{"formula": "monoclinic AlGa₆N₂As₅", "sg": "#8", "xc": "mBEEF", "remark": "doubtful: it includes the strain energy of another functional's geometry", "formation energy [eV per atom]": -0.3}
{"formula": "tetragonal Ge₂SiN₄", "sg": "#122", "case": "+2% strain applied along the [001] axis", "xc": "evGW0@PBEsol", "calculated smallest direct gap [eV]": 4.614, "median energy of the optical transitions [eV]": 10.86}
{"formula": "trigonal CuSrTeO₆", "sg": "#163", "case": "(0001) plane strained biaxially by +0.8%", "xc": "PBEsol", "volume [Å³ per atom]": 14}
{"formula": "monoclinic HgCu₂GeSeS₂Te", "sg": "#8", "xc": "HISS+SOC", "calculated band gap [eV]": 1.0}
{"formula": "monoclinic AuLaS₂", "sg": "#7", "xc": "MS2", "remark": "doubtful: it includes the strain energy of another functional's geometry", "formation energy [eV per atom]": -1.4}
{"formula": "rhombohedral RuSrBa₂S₆", "sg": "#148", "xc": "PBEsol+DMFT", "largest lasting moment of a d shell in the paramagnet [μB]": 1.371, "largest instantaneous moment of a d shell [μB]": 1.990}
{"formula": "monoclinic C₂N₄O₄Se₃", "sg": "#15", "xc": "HSE06+D3", "calculated band gap [eV]": 2.1}
{"formula": "Ga2SiSe", "sg": "I-42d", "xc": "LDA", "hole mass (harmonic mean over directions) [m_e]": 0.145}